Computed values

B5P2AsSb2 in R3m by r2SCAN => cell volume per atom 14.6 A^3/atom